Q: What does rev-vdW-DF2 give for Cu substituting for one Rh atom at a depth of 0.2 Å in Al/Rh-terminated RhAl(110)?
A: The height of the copper atom over the uppermost atoms of the pristine surface is -0.13 angstrom, the Cu offset from the lattice site is 0.06 angstrom, the Cu–Al NN distance is 2.56 angstrom, the Cu–Rh NN distance is 2.92 angstrom, the AIM atomic charge q_Cu is -0.67 e and the maximal displacement magnitude among host atoms is 0.07 angstrom.

Task: estimate the rev-vdW-DF2 result for a single Cu impurity on a subsurface Ni site 2.0 Å deep in ferromagnetic Ni(111).
Answer: height of the copper atom over the uppermost atoms of the pristine surface -2.00 angstrom, Cu offset from the lattice site 0.01 angstrom, Cu–Ni NN distance 2.47 angstrom, AIM atomic charge q_Cu 0.06 e, change in the slab's magnetic moment -1.0 μB and maximal displacement magnitude among host atoms 0.02 angstrom

Task: estimate the rev-vdW-DF2 result for one Cu atom replacing one Si atom 4.1 Å under the Si-terminated (101̄2) face of NbSi₂.
Answer: height of the copper atom over the uppermost atoms of the pristine surface -4.08 angstrom, Cu offset from the lattice site 0.07 angstrom, Cu–Si NN distance 2.48 angstrom, Cu–Nb NN distance 2.67 angstrom, AIM atomic charge q_Cu -0.32 e and maximal displacement magnitude among host atoms 0.18 angstrom

Q: What does rev-vdW-DF2 give for Cu in place of one Si atom 2.1 Å below the Sc-terminated ScSi(010) surface (axes c < a < b) (remark: run without spin, though it may be magnetic)?
A: The height of the copper atom over the uppermost atoms of the pristine surface is -1.95 angstrom, the Cu offset from the lattice site is 0.13 angstrom, the Cu–Si NN distance is 2.40 angstrom, the Cu–Sc NN distance is 2.77 angstrom, the AIM atomic charge q_Cu is -1.34 e and the maximal displacement magnitude among host atoms is 0.07 angstrom.

Task: estimate the rev-vdW-DF2 result for Cu in place of one Al atom in the top plane of the Al-terminated γ-TiAl(110) surface (indices of the four-atom cell).
Answer: height of the copper atom over the uppermost atoms of the pristine surface -0.17 angstrom, Cu offset from the lattice site 0.17 angstrom, Cu–Al NN distance 2.58 angstrom, Cu–Ti NN distance 2.73 angstrom, AIM atomic charge q_Cu -0.86 e and maximal displacement magnitude among host atoms 0.05 angstrom